Calculated properties

formula & symmetry & system & method & remark & result \\
\hline
wurtzite AlN & P63mc & C on N's site next to Li on Al's site, charge -1, atom: Li with 3 N at 1.94 to 1.95 Å and 1 C at 2.49 Å, part of the defect & r²SCAN ΔSCF & such values missed their lab check, which had only other elements & Li 1s core-level binding energy shift relative to substitutional Li on the Al site in charge state -2 1.01 eV; initial-state contribution to the Li 1s core-level shift relative to substitutional Li on the Al site in charge state -2 1.08 eV; final-state contribution to the Li 1s core-level shift relative to Li on the Al site in charge state -2 -0.07 eV \\
germanium & - & complex formed by tin at a substitutional site and the lithium interstitial, at the measured lattice, charge +1, atom: Li with 9 Ge at 2.53 to 2.88 Å and 1 Sn at 2.89 Å, part of the defect & r²SCAN ΔSCF & such values missed their lab check, which had only other elements; one k-point can split like atoms by about 0.3 eV & Li 1s binding energy minus that of interstitial lithium in charge state +1 -0.01 eV; Li 1s BE shift due to initial-state effects, relative to the Li_i defect at q = +1 0.00 eV; final-state contribution to the Li 1s core-level shift relative to interstitial Li in charge state +1 -0.01 eV \\
m-hafnium oxide & - & complex formed by aluminum substituting for hafnium and the lithium interstitial, charge 0, atom: Li with 5 O at 1.89 to 2.07 Å, 1 Al at 2.37 Å and 1 Hf at 2.72 Å, part of the defect & HSE06 ΔSCF on r²SCAN geometries & such values missed their lab check, which had only other elements & Li 1s core-level binding energy shift relative to substitutional Li on the Hf site in charge state -3 0.47 eV \\
zinc-blende GaAs & F-43m & Ga on As's site next to interstitial Li, charge -1, atom: Li with 7 Ga at 2.43 to 2.94 Å and 3 As at 2.56 Å, part of the defect & PBEsol ΔSCF on r²SCAN geometries & such values missed their lab check, which had only other elements; one k-point can split like atoms by about 0.3 eV; less sure, as charge may have moved towards the hole & Li 1s core-level binding energy shift relative to substitutional Li on the Ga site in charge state -2 1.94 eV \\
m-zirconia & - & lithium substituting for zirconium, charge -1, atom: Li with 5 O at 1.96 to 2.32 Å, part of the defect & PBEsol ΔSCF on r²SCAN geometries & such values missed their lab check, which had only other elements & Li 1s core-level binding energy shift relative to substitutional Li on the Zr site in charge state -3 0.35 eV \\